Computed values

1. CoNiZn2 [Fm-3m], Fe substituting for Ni, 1 in 8: DFT (PBEsol) N(E) within ~0.4 eV of EF 0.778 states/eV per atom, spin polarization around the Fermi energy -24.58 %, cell spin magnetic moment 3.642 μ_B, maximum site-projected spin moment 2.399 μ_B
2. MoTa₅W₆ [Immm], Ta_W× (next to 1 Mo and 7 Ta), 24-atom cell: optPBE-vdW N(E) within ~0.4 eV of EF 0.653 states/eV per atom
3. 1T-platinum diselenide, Nᵢ×, 27-atom cell: r2SCAN+D3(BJ) N(E) within ~0.4 eV of EF 0.206 states/eV per atom
4. Sc2AsSb [P4/mmm]: DFT (r2SCAN) N(E) within ~0.4 eV of EF 0.132 states/eV per atom
5. La6As3TeSe2 [P-1], S substituting for Se, 1 in 6: hybrid DFT (HSE06) N(E) within ~0.4 eV of EF 0.328 states/eV per atom
6. LaNi₄Si [Cmmm], V_Si×, 36-atom cell: DFT (PBEsol) N(E) within ~0.4 eV of EF 0.610 states/eV per atom
7. Mo₂NbPt [P4₂/mmc]: DFT (r2SCAN) N(E) within ~0.4 eV of EF 1.077 states/eV per atom
8. In₃Ir₅ [Cmmm]: r2SCAN+SOC N(E) within ~0.4 eV of EF 0.811 states/eV per atom
9. 1T-vanadium ditelluride, Ta_V, 1 in 9: HSE06+D3(BJ) N(E) within ~0.4 eV of EF 0.305 states/eV per atom, spin polarization around the Fermi energy 27.65 %, maximum site-projected spin moment 1.894 μ_B
10. IrPtCuAl [F-43m], neutral Pt vacancy, 32-atom cell: rev-vdW-DF2 N(E) within ~0.4 eV of EF 0.459 states/eV per atom
11. BCo₆Sc₂ [Fm-3m], V_Co×, 36-atom cell: DFT (PBEsol) N(E) within ~0.4 eV of EF 1.271 states/eV per atom, maximum site-projected spin moment 0.696 μ_B
12. Mn3Fe2Si3 [P63/mcm]: HSE12 N(E) within ~0.4 eV of EF 0.244 states/eV per atom, spin polarization around the Fermi energy -6.78 %, maximum site-projected spin moment 3.891 μ_B
13. GeInN₂Zr₄ [P-6m2], V_In×, 32-atom cell: hybrid DFT (HSE06) N(E) within ~0.4 eV of EF 0.398 states/eV per atom
14. As₄CaRh₆ [P-6m2], Hᵢ×, 33-atom cell: r2SCAN+D3(BJ)-ATM N(E) within ~0.4 eV of EF 0.433 states/eV per atom
15. Rh₃W [P6₃/mmc], Au_W, 1 in 6: OFR2 N(E) within ~0.4 eV of EF 0.869 states/eV per atom
16. Ta4CuGa [P4/mcc], neutral Cu-on-Ga antisite, 24-atom cell: DFT (r2SCAN) N(E) within ~0.4 eV of EF 0.707 states/eV per atom
17. Co₂GeMn [Fm-3m], In_Co, 1 in 16: DFT (PBEsol) N(E) within ~0.4 eV of EF 0.430 states/eV per atom, cell spin magnetic moment 40 μ_B, maximum site-projected spin moment 3.054 μ_B
18. NiAl₃ (nickel trialuminide) [Pmmm], V_Al× (next to 10 Al and 2 Ni), 32-atom cell: DFT (r2SCAN) N(E) within ~0.4 eV of EF 0.372 states/eV per atom
19. Al₅Mo [C2/c]: SOGGA11 N(E) within ~0.4 eV of EF 0.263 states/eV per atom
20. C₃Hf₂OZr₂ [R-3m], V_C× (next to 6 Hf), 32-atom cell: DFT (PBEsol) N(E) within ~0.4 eV of EF 0.273 states/eV per atom
21. Ti8C3N4 [C2/m], neutral Ti vacancy (next to 3 C and 2 N), 30-atom cell: hybrid DFT (HSE06) N(E) within ~0.4 eV of EF 0.226 states/eV per atom
22. Ca₂CuO₃ (dicalcium cuprate) [Immm], Na_Ca, 1 in 10: DFT (r2SCAN) N(E) within ~0.4 eV of EF 0.096 states/eV per atom
23. In₃Pd₁₂W [P4/mmm]: DFT (r2SCAN) N(E) within ~0.4 eV of EF 0.472 states/eV per atom
24. C₂Ge₃Si₄Sn [Cm], Bi_Si (next to 2 C), 1 in 12: HISS N(E) within ~0.4 eV of EF 0.113 states/eV per atom